1. Au2GeBi (No. 160): DFT-r2SCAN orbital-resolved DOS at E_F for Au 5d (eV⁻¹ per Au atom) 0.13, orbital-resolved DOS at E_F for Ge 4s (eV⁻¹ per Ge atom) 0.075, orbital-resolved DOS at E_F for Ge 4p (eV⁻¹ per Ge atom) 0.54, orbital-resolved DOS at E_F for Bi 6s (eV⁻¹ per Bi atom) 0.029, orbital-resolved DOS at E_F for Bi 6p (eV⁻¹ per Bi atom) 0.67
2. Nb4Ga2CN (No. 164): DFT-r2SCAN orbital-resolved DOS at E_F for Nb 4d (eV⁻¹ per Nb atom) 0.57, orbital-resolved DOS at E_F for Ga 4s (eV⁻¹ per Ga atom) 0.006, orbital-resolved DOS at E_F for Ga 4p (eV⁻¹ per Ga atom) 0.062, orbital-resolved DOS at E_F for C 2p (eV⁻¹ per C atom) 0.063, orbital-resolved DOS at E_F for N 2p (eV⁻¹ per N atom) 0.085
3. Au8InGe2 (C2/m): DFT-r2SCAN orbital-resolved DOS at E_F for Au 5d (eV⁻¹ per Au atom) 0.083, orbital-resolved DOS at E_F for In 5s (eV⁻¹ per In atom) 0.16, orbital-resolved DOS at E_F for In 5p (eV⁻¹ per In atom) 0.29, orbital-resolved DOS at E_F for Ge 4s (eV⁻¹ per Ge atom) 0.074, orbital-resolved DOS at E_F for Ge 4p (eV⁻¹ per Ge atom) 0.38
4. Nb3C2S (No. 194): DFT-r2SCAN orbital-resolved DOS at E_F for Nb 4d (eV⁻¹ per Nb atom) 0.60, orbital-resolved DOS at E_F for C 2p (eV⁻¹ per C atom) 0.082, orbital-resolved DOS at E_F for S 3p (eV⁻¹ per S atom) 0.12
5. K2TlNi3F12 (No. 166): r2SCAN+U orbital-resolved DOS at E_F for Tl 6s (eV⁻¹ per Tl atom) 0.001, orbital-resolved DOS at E_F for Tl 6p (eV⁻¹ per Tl atom) 0.00, orbital-resolved DOS at E_F for Ni 3d (eV⁻¹ per Ni atom) 0.074, orbital-resolved DOS at E_F for F 2p (eV⁻¹ per F atom) 0.021
6. Co7B3 (No. 186): DFT-r2SCAN orbital-resolved DOS at E_F for Co 3d (eV⁻¹ per Co atom) 0.61, orbital-resolved DOS at E_F for B 2p (eV⁻¹ per B atom) 0.14
7. AuIn2Se4 (No. 82): r2SCAN+rVV10 orbital-resolved DOS at E_F for Au 5d (eV⁻¹ per Au atom) 1.09, orbital-resolved DOS at E_F for In 5s (eV⁻¹ per In atom) 0.017, orbital-resolved DOS at E_F for In 5p (eV⁻¹ per In atom) 0.069, orbital-resolved DOS at E_F for Se 4p (eV⁻¹ per Se atom) 0.98
8. Mg5In4Sn (No. 123): DFT-r2SCAN orbital-resolved DOS at E_F for In 5s (eV⁻¹ per In atom) 0.085, orbital-resolved DOS at E_F for In 5p (eV⁻¹ per In atom) 0.39, orbital-resolved DOS at E_F for Sn 5s (eV⁻¹ per Sn atom) 0.075, orbital-resolved DOS at E_F for Sn 5p (eV⁻¹ per Sn atom) 0.45